Crystal; Symmetry; System; Functional; ∫(ρ↑ − ρ↓) dV over the atom's Voronoi cell [electrons]
diamond cubic silicon; Fd3̄m; defect pair of an interstitial Fe atom and a substitutional In impurity, charge +1, spin 2, about Cs symmetry, nucleus: Si with 3 Si at 2.34 to 2.38 Å, 1 Fe at 2.41 Å and 1 In at 2.65 Å, 2.41 Å from the atom with the most spin, mean of 2 alike; r2SCAN on HSE06 geometries; 0.139